DFT results

MVS run on tetragonal BeNaAgSiSe4 (space group I-4, no. 82) finished: hole conductivity effective mass (directional harmonic mean) = 1.338 m_0
HSE06 run on cubic LuAlO3 (space group Pm-3m, no. 221) finished: hole conductivity effective mass (directional harmonic mean) = 0.724 m_0
LDA run on trigonal Ca2CdI6 (space group P-31m, no. 162), nanosheet, 1 layer finished: hole conductivity effective mass (directional harmonic mean) = 0.759 m_0
GGA-PBEsol run on monoclinic Ge2Bi2Se5 (space group Cm, no. 8) (remark: doubtful: the gap is so narrow that the bands may be inverted) finished: hole conductivity effective mass (directional harmonic mean) = 0.220 m_0